crystal; system; method; remark; result
hydroxyl-terminated α-Al2O3(0001) at a bridging OH coverage of 15.3 nm⁻²; "surface Al atom (bonded to 5 O, and to N of the adsorbate; 0.9 Å below the adsorbate-free surface's top heavy atom) beside the adsorbed product of the step OH* + aniline → NHPh* + H2O, coverage 0.73 per nm²"; HSE06 ΔSCF on r2SCAN+rVV10 geometries; the product may have lower forms; ΔE_B(Al 2p3/2) relative to the substrate line -0.32 eV
pristine NiAl (110) facet; "surface Al atom (bonded to 6 Ni and 2 Al, and to O of the adsorbate; 0.4 Å above the adsorbate-free surface's top heavy atom) beside intact adsorbed SiMe3(OMe), coverage 1.08 per nm²"; RPBE ΔSCF on r2SCAN+rVV10 geometries; its lab check passed, but had no case like this; ΔE_B(Al 2p3/2) relative to the substrate line 0.44 eV
pristine RuAl (110) facet; Al atom (bonded to 3 C, and to 2 Ru and Al of the surface) of intact adsorbed AlEt3, coverage 1.00 per nm²; RPBE ΔSCF on r2SCAN+rVV10 geometries; its lab check passed, but had no case like this; ΔE_B(Al 2p3/2) relative to the substrate line 0.61 eV
pristine AlN (10-10) facet; "surface Al atom (bonded to 4 N, and to Al of the adsorbate; 1.1 Å below the adsorbate-free surface's top heavy atom) beside intact adsorbed AlCl3, coverage 1.08 per nm²"; r2SCAN ΔSCF on r2SCAN+rVV10 geometries; "its lab check passed, but had no case like this; at best metastable, as a reacted form is lower"; "ΔE_B(Al 2p3/2) relative to the substrate line 0.07 eV; initial-state Al 2p3/2 chemical shift referenced to the substrate signal 0.04 eV; Al 2p3/2 core-level shift from the substrate line (final-state part only) 0.03 eV"
amorphous InGaZnO4 surface at a coverage of 6.9 OH per nm²; Al atom (bonded to 3 C, and to O of the surface) of intact adsorbed AlEt3, coverage 0.86 per nm²; HSE06 ΔSCF on r2SCAN+rVV10 geometries; "not checked against measurements; one small patch, and a learned potential made the glass; the surface is metastable, as it has a lower form; at best metastable, as a reacted form is lower"; Al 2p3/2 binding energy shift with respect to Al bound to 3 C in gas-phase triethylaluminum -2.15 eV
4H-SiC(0001) surface whose top silicon atoms each carry one chemisorbed OH; Al atom (bonded to 3 Cl, and to 3 O of the surface) of intact adsorbed AlCl3, coverage 1.02 per nm²; HSE06 ΔSCF on r2SCAN+rVV10 geometries; "not checked against measurements; an idealized termination"; Al 2p3/2 chemical shift referenced to the aluminum atom bonded to 3 Cl in the free AlCl3 molecule -2.89 eV
amorphous SiO2 surface at a coverage of 4.1 OH per nm²; "Al atom (in C6H20AlN3; bonded to 3 N, and to O of the surface) of reacted Al(NMe2)3 (turned into C6H20AlN3 (with H2 from the slab, on O)), coverage 0.69 per nm²"; PBEsol ΔSCF on r2SCAN+rVV10 geometries; "not checked against measurements; one small patch, and a learned potential made the glass; the surface is metastable, as it has a lower form; other products may be lower"; core-level Al 2p3/2 binding-energy shift (relative to Al bonded to 3 N in gaseous Al(NMe2)3) 1.14 eV
clean (111) surface of copper; Al atom (bonded to 3 Br, and to 3 Cu of the surface) of intact adsorbed AlBr3, coverage 1.14 per nm²; PBEsol ΔSCF on r2SCAN+rVV10 geometries; not checked against measurements; Al 2p3/2 BE shift from Al with 3 bonded Br neighbors in AlBr3 vapor (WF of the adsorbate-free surface added) -3.28 eV
bare (100)-oriented silicon surface with asymmetric dimers in a primitive (2×2) pattern; "Al atom (in CH3AlCl; bonded to C and Cl, and to 2 Si of the surface) of reacted AlMe2Cl (split into CH3AlCl (on Si) and CH3 (on Si)), coverage 0.85 per nm²"; HSE06 ΔSCF on r2SCAN+rVV10 geometries; "not checked against measurements; other products may be lower"; Al 2p3/2 CLS (reference: Al bonded to 2 C and Cl in AlMe2Cl gas) -2.61 eV
Si0.5Ge0.5(100)-p(2×2) (clean, asymmetric-dimer model); "Al atom (in C4H10Al; bonded to 2 C, and to Ge of the surface) of reacted AlEt3 (split into C4H10Al (on Ge) and C2H5 (on Si)), coverage 0.82 per nm²"; HSE06 ΔSCF on r2SCAN+rVV10 geometries; "not checked against measurements; one random arrangement of the alloy; other products may be lower"; Al 2p3/2 binding energy shift with respect to Al bound to 3 C in gas-phase triethylaluminum -0.91 eV
clean (0001) surface of ruthenium; Al atom (bonded to 2 C and Cl, and to 3 Ru of the surface) of intact adsorbed AlMe2Cl, coverage 0.99 per nm²; r2SCAN ΔSCF on r2SCAN+rVV10 geometries; "not checked against measurements; at best metastable, as a reacted form is lower"; "Al 2p3/2 core-level shift (CLS) referenced to Al coordinated by 2 C and Cl in the free AlMe2Cl molecule, aligned to the vacuum level by adding the adsorbate-free surface's work function -2.51 eV; initial-state part of the Al 2p3/2 shift (relative to Al bonded to 2 C and Cl in gaseous AlMe2Cl, after adding the adsorbate-free surface's work function) 0.57 eV; final-state (screening) part of the Al 2p3/2 shift (relative to Al bonded to 2 C and Cl in gaseous AlMe2Cl, after adding the adsorbate-free surface's work function) -3.08 eV"
Ir(111) with a quarter monolayer of O adsorbed at fcc hollows in a (2×2) pattern; "Al atom (in AlCl2; bonded to 2 Cl, and to O and Ir of the surface) of reacted AlMeCl2 (split into AlCl2 (on Ir and O) and CH3 (on O)), coverage 0.98 per nm²"; RPBE ΔSCF on r2SCAN+rVV10 geometries; "not checked against measurements; other products may be lower"; core-level Al 2p3/2 binding-energy shift (relative to Al bonded to C and 2 Cl in gaseous AlMeCl2, after adding the adsorbate-free surface's work function) -2.61 eV